First-principles data

rhombohedral NaIrSSe in R3m was studied in PET-OMAD-S (machine-learned potential) (remark: without LO-TO splitting), where its highest zone-center phonon frequency equals 333 cm-1.
Within r2SCAN meta-GGA, hexagonal YbHgSn in P63mc ((0001) plane strained biaxially by +1%) (remark: without LO-TO splitting) is found to have a highest zone-center phonon frequency of 132 cm-1.